Computed values

LDA+U run on KTP-type RbTiPO5, P = 2.5 GPa (remark: doubtful) finished: mh* (harmonic average over directions) = 1.993 m_0
GGA-PBEsol run on Ba3La6Fe2Co in P-31m finished: lowest zone-center optical phonon frequency (negative if imaginary) = -62.43 cm^-1
OFR2 run on HfZr2PtAu2Al3 in Amm2, -4.5% biaxial strain in the (001) plane finished: cell volume per atom = 17 A^3/atom
GGA-PBEsol run on MnFeCoNi in R3m, +1.5% equibiaxial strain in (0001) finished: magnetic moment = 0.9 μB/atom; vs experiment: unstrained MnFeCoNi (fcc, Fm-3m): saturation moment per atom = 0.19 μB (as-cast, not at 0 K)